Calculated properties

gaseous HfCp, name: (cyclopentadienyl)hafnium by binary-encounter-Bethe (BEB) theory on Hartree-Fock orbitals with an ωB97M-V threshold (remark: not checked against measurements; its ionization threshold is unsure; Hartree-Fock's electronic state may differ from DFT's) → electron-impact ionization rate coefficient (Maxwellian electrons, kT = 2 eV) 3.2e-15 m³/s, electron-impact ionization rate coefficient (Maxwellian electrons, kT = 3 eV) 1.3e-14 m³/s, electron-impact ionization rate coefficient (Maxwellian electrons, kT = 5 eV) 4.8e-14 m³/s, electron-impact ionization rate coefficient (Maxwellian electrons, kT = 10 eV) 1.6e-13 m³/s
InGaZnO4 (amorphous), O atom (bonded to 2 In, 1 Ga and 1 Zn; 2.82 Å from the defect) at interstitial H (charge -1; as a hydroxyl; nearest metals Zn at 2.2 Å, Zn at 2.3 Å, Ga at 2.4 Å, In at 2.7 Å and In at 3.0 Å) by r2SCAN (remark: such values missed their lab check; a learned potential made the glass; it may ionize in a larger cell; metals trap two of the electrons, and in HSE06 such forms are almost never as stable as charge +1; includes a lasting rearrangement of the glass) → quadrupole coupling C_Q of ¹⁷O 3.65 MHz, field-gradient asymmetry η 0.37